## Nb2MoAl (Pm-3m)
DFT-PBEsol results
calculated band gap: 0.00 eV

## orthorhombic CoPt3Ni4 (Imm2, No. 44)
DFT-HSE06 results
calculated band gap: 0.00 eV

## IrMn (P4/mmm), +2.4% shear strain between [110] and [001]
DFT-HSE06 results
calculated band gap: 0.00 eV

## corundum-type Mg4Ta2O9, under biaxial strain of +0.75% in the (0001) plane
B3LYP results
calculated band gap: 6.18 eV

## monoclinic ZnWO4 (P2/c, No. 13), uniaxial [001] strain of +2%
HSEsol results
calculated band gap: 4.38 eV

## orthorhombic SrSnO3 (Imma, No. 74), under biaxial strain of +1% in the (100) plane
LMBJ results
calculated band gap: 3.43 eV
experimental value: SrSnO3 (Pnma): optical gap = 3.88 eV (298 K, direct allowed, undoped sample, UV-visible absorption)

## Cu2ZnSnSe2Te2 (C2), +0.75% uniaxial strain along [001]
DFT-PBEsol results
calculated band gap: 0.00 eV

## PdSnF6 (R-3m)
DFT-r2SCAN results
calculated band gap: 1.13 eV

## monoclinic C2N4O4Te3 (C2/c, No. 15), at 1.5 GPa
HSE06+D3 results
calculated band gap: 1.05 eV

## orthorhombic Rh5CoAl6 (Cmmm, No. 65)
DFT-r2SCAN results
calculated band gap: 0.00 eV

## monoclinic VCdBr4 (C2/m, No. 12), ferromagnetic alignment
DSH results
calculated band gap: 4.15 eV

## In7Te (Fm-3m), -0.8% uniaxial strain along [111]
DFT-HSE06 results
calculated band gap: 0.00 eV

## triclinic Pb2Cd2SnSe5 (P-1, No. 2), at 3 GPa
SG4 results
calculated band gap: 0.28 eV

## monoclinic Pb5SnS6 (P2/m, No. 10), at 1.5 GPa
DFT-HSE06 results
calculated band gap: 0.39 eV

## tetragonal Ta2NbRu3 (P4/mmm, No. 123), at 20 GPa
DFT-PBEsol results
calculated band gap: 0.00 eV

## trigonal CdAg2C2O6 (P-3, No. 147)
r²SCAN+rVV10 results
calculated band gap: 1.97 eV

## orthorhombic SrMgS2 (Pmmn, No. 59)
HSEsol results
calculated band gap: 3.23 eV

## tetragonal RuRh8 (I4/mmm, No. 139), under biaxial strain of +2% in the (001) plane
DFT-PBEsol results
calculated band gap: 0.00 eV

## trigonal AuCu5Sn6 (P-3m1, No. 164)
DFT-PBEsol results
calculated band gap: 0.00 eV

## orthorhombic InAl3P3Sb (Pmm2, No. 25), uniaxial [001] strain of +1%
HSE06@PBE results
calculated band gap: 1.48 eV

## Pb2Ge3Se5 (R-3m)
AK13 results
calculated band gap: 0.80 eV

## Mg3Pt4Ga (P4/mmm)
DFT-PBEsol results
calculated band gap: 0.00 eV

## orthorhombic TiRhCoCu (Pmmm, No. 47)
DFT (LDA) results
calculated band gap: 0.00 eV

## rhombohedral GeSnO3 (R3m, No. 160)
GW (G0W0 from HSE06) results
calculated band gap: 2.97 eV

## rhombohedral LaCu2Ga (R-3m, No. 166)
DFT-r2SCAN results
calculated band gap: 0.00 eV

## Ga6N3P2As (Pmm2)
PBEsol+D3(BJ) results
calculated band gap: 0.00 eV

## monoclinic Ge3Si4C3 (Cm, No. 8), under biaxial strain of +1.5% in the (100) plane
r²SCAN-L results
calculated band gap: 0.00 eV

## tetragonal MgIn2Se4 (P-42m, No. 111)
r²SCAN+D3(BJ) results
calculated band gap: 1.63 eV

## C4H4O2 (P21), +3% biaxial strain in the (001) plane
rVV10 results
calculated band gap: 3.38 eV

## cubic Sr2RuAlO6 (Fm-3m, No. 225), (001)-plane biaxial strain: +2%, cell clamped out of plane
DFT (LDA) results
remark: not the ground state
calculated band gap: 0.00 eV

## monoclinic FeNb2S6 (Cc, No. 9)
DFT-PBEsol results
calculated band gap: 0.00 eV

## trigonal Pb2Sb2S3Po2 (P-3m1, No. 164)
rVV10 results
remark: doubtful: the gap is so narrow that the bands may be crossed or inverted
calculated band gap: 0.04 eV